First-principles data

[MACE-MPA-0 (machine-learned potential)] As1 Mg2 O6 Y1 (R3), ordered, space group R3, 54% unlike pairs: E − E(R3 order, 100% unlike pairs) = -32.72 meV/atom
[DFT (r2SCAN)] Co2 O6 Pd1 Rh1 (R3), ordered, space group R3, 75% unlike pairs (remark: doubtful: it includes the strain energy of another functional's geometry): E − E(R3 order, 100% unlike pairs) = 44.66 meV/atom
[rigid-ion Morse (force field)] Al2 O6 Sn1 Zn1 (R3), ordered, space group R3, 46% unlike pairs: E − E(R3 order, 100% unlike pairs) = -34.23 meV/atom
[SevenNet-l3i5 (machine-learned potential)] SnZnGe2O6 (R3), R3 order with 42% unlike pairs: E − E(R3 order, 100% unlike pairs) = -198.6 meV/atom
[DFT (r2SCAN)] Li1 Na1 O6 Ta2 (R3), ordered, space group R3, 23% unlike pairs: E − E(R3 order, 100% unlike pairs) = 204.7 meV/atom
[MACE-MPA-0 (machine-learned potential)] Mg2LaBiO6 (R3), R3 order with 62% unlike pairs: E − E(R3 order, 100% unlike pairs) = 48.62 meV/atom
[vdW-DF] F6 Hg1 Mg1 Na2 (R3), ordered, space group R3, 50% unlike pairs (remark: doubtful: it includes the strain energy of another functional's geometry): E − E(R3 order, 100% unlike pairs) = 4.921 meV/atom
[DFT (r2SCAN)] Cl6 Li1 Na1 Pb2 (R3), ordered, space group R3, 25% unlike pairs: E − E(R3 order, 100% unlike pairs) = 18.35 meV/atom
[MACE-MPA-0 (machine-learned potential)] LiSc2BiO6 (R3), R3 order with 75% unlike pairs: E − E(R3 order, 100% unlike pairs) = -13.77 meV/atom
[SevenNet-0 (machine-learned potential)] Ag1 I1 Mg2 O6 (R3), ordered, space group R3, 25% unlike pairs: E − E(R3 order, 100% unlike pairs) = 41.67 meV/atom
[MACE-MPA-0 (machine-learned potential)] NaLu2NbO6 (R3), R3 order with 12% unlike pairs: E − E(R3 order, 100% unlike pairs) = 120.8 meV/atom